r2SCAN gives amorphous zinc tin germanium oxide (Sn/(Zn+Sn+Ge) = 0.16, Ge/(Zn+Sn+Ge) = 0.09) (remark: a learned potential made the glass) a static dielectric constant of 12.572.
r2SCAN predicts that amorphous B-C (45 at.% C, balance B, 2.778 g/cc) (remark: a learned potential made the glass) has a static dielectric constant of 13.689.
r2SCAN gives amorphous Se-Sb-Ge (40 at.% Sb and 14 at.% Ge, balance Se) (remark: a learned potential made the glass) a static dielectric constant of 20.261.
r2SCAN gives amorphous Ge-Se-Te-Si (25 at.% Se, 18 at.% Te and 12 at.% Si, balance Ge) (remark: a learned potential made the glass) a static dielectric constant of 18.991.
r2SCAN predicts that amorphous hafnium zirconium tantalum oxide (Zr/(Hf+Zr+Ta) = 0.22, Ta/(Hf+Zr+Ta) = 0.05) (remark: a learned potential made the glass) has a static dielectric constant of 20.476.
r2SCAN gives amorphous SiAlSrON (19.3 at.% Si, 13.5 at.% Al, 5.8 at.% Sr, 54.6 at.% O and 6.7 at.% N) (remark: a learned potential made the glass) a static dielectric constant of 7.050.
r2SCAN gives amorphous tantalum hafnium zirconium oxide (Hf/(Ta+Hf+Zr) = 0.22, Zr/(Ta+Hf+Zr) = 0.07) (remark: a learned potential made the glass) a static dielectric constant of 19.402.
r2SCAN gives amorphous SiBaLaON (23.7 at.% Si, 10.1 at.% Ba, 5.1 at.% La, 53.2 at.% O and 7.9 at.% N) (remark: a learned potential made the glass) a static dielectric constant of 10.288.
r2SCAN predicts that amorphous SiC₀.₄₉₁N₀.₂₆₃ (2.334 g/cc) (remark: a learned potential made the glass) has a static dielectric constant of 13.308.
r2SCAN predicts that amorphous In85Si8Mg7 oxide (remark: a learned potential made the glass) has a static dielectric constant of 14.566.
r2SCAN gives amorphous zirconium yttrium hafnium oxide (Y/(Zr+Y+Hf) = 0.32, Hf/(Zr+Y+Hf) = 0.14) (remark: a learned potential made the glass) a static dielectric constant of 23.886.
r2SCAN gives amorphous Al85Ge10La5 oxide (remark: a learned potential made the glass) a static dielectric constant of 10.128.
r2SCAN predicts that amorphous SiZrON (30.1 at.% Si, 8.5 at.% Zr, 30.1 at.% O and 31.3 at.% N) (remark: a learned potential made the glass) has a static dielectric constant of 9.319.
r2SCAN gives amorphous Si58Y30B12 oxide (remark: a learned potential made the glass) a static dielectric constant of 7.802.
r2SCAN gives amorphous Zn54Mg22Hf16Sn8 oxide (remark: a learned potential made the glass) a static dielectric constant of 13.729.
r2SCAN predicts that amorphous Al77Ba15B8 oxynitride with 35% N (remark: a learned potential made the glass) has a static dielectric constant of 9.848.
r2SCAN gives amorphous Al60La25Hf15 oxide (remark: a learned potential made the glass) a static dielectric constant of 14.917.
r2SCAN gives amorphous Se-Ge-Te (29 at.% Ge and 6 at.% Te, balance Se) (remark: a learned potential made the glass) a static dielectric constant of 8.992.
r2SCAN predicts that ZrHfLaOxNy glass (Zr:Hf:La = 45:37:18, O:N = 63:37) (remark: a learned potential made the glass) has a static dielectric constant of 26.517.
r2SCAN gives amorphous silicon tantalum hafnium titanium oxide (Ta/(Si+Ta+Hf+Ti) = 0.26, Hf/(Si+Ta+Hf+Ti) = 0.25, Ti/(Si+Ta+Hf+Ti) = 0.19) (remark: a learned potential made the glass) a static dielectric constant of 13.274.
r2SCAN predicts that amorphous titanium germanium niobium oxide (Ge/(Ti+Ge+Nb) = 0.32, Nb/(Ti+Ge+Nb) = 0.23) (remark: a learned potential made the glass) has a static dielectric constant of 17.574.
r2SCAN gives amorphous tin gallium zinc oxide (Ga/(Sn+Ga+Zn) = 0.27, Zn/(Sn+Ga+Zn) = 0.09) (remark: a learned potential made the glass) a static dielectric constant of 13.576.
r2SCAN predicts that amorphous HfLaON (30.6 at.% Hf, 8.6 at.% La, 34 at.% O and 26.7 at.% N) (remark: a learned potential made the glass) has a static dielectric constant of 23.630.
r2SCAN gives amorphous Te-Ge-As (33 at.% Ge and 25 at.% As, balance Te) (remark: a learned potential made the glass) a static dielectric constant of 24.012.